Simulation summary

Y2Ru5Ga9 (I4/mmm); r2SCAN; real permittivity ε′ at 633 nm: 7.6; imaginary part of the dielectric function at 633 nm: 22
MgRhCu2 (P4/mmm); r2SCAN; real permittivity ε′ at 633 nm: -2.9; imaginary part of the dielectric function at 633 nm: 20
MoAl$_{3}$ (#12); r2SCAN; real permittivity ε′ at 633 nm: 22; imaginary part of the dielectric function at 633 nm: 20
La$_{3}$YPt$_{8}$ (#160); r2SCAN; real permittivity ε′ at 633 nm: -2.3; imaginary part of the dielectric function at 633 nm: 27
Nb$_{3}$VSn$_{2}$C$_{2}$ (#156); r2SCAN; real permittivity ε′ at 633 nm: -1.1; imaginary part of the dielectric function at 633 nm: 16
Hf$_{2}$Ni$_{12}$P$_{7}$ (#174); r2SCAN; real permittivity ε′ at 633 nm: 1.9; imaginary part of the dielectric function at 633 nm: 15
Mg7Bi3N2 (Cmmm); r2SCAN+rVV10; real permittivity ε′ at 633 nm: 11; imaginary part of the dielectric function at 633 nm: 5.1
SrY$_{3}$Al$_{8}$ (#160); r2SCAN; real permittivity ε′ at 633 nm: 1.7; imaginary part of the dielectric function at 633 nm: 31
Cu$_{2}$Si (#189); r2SCAN; real permittivity ε′ at 633 nm: -3.8; imaginary part of the dielectric function at 633 nm: 21
Ti$_{3}$NbIn$_{2}$N$_{2}$ (#156); r2SCAN; real permittivity ε′ at 633 nm: 4.8; imaginary part of the dielectric function at 633 nm: 24
Ag$_{3}$Zn$_{12}$Ga (#123); r2SCAN; real permittivity ε′ at 633 nm: -33; imaginary part of the dielectric function at 633 nm: 12
GeSe (R-3m); r2SCAN+rVV10; real permittivity ε′ at 633 nm: 17; imaginary part of the dielectric function at 633 nm: 11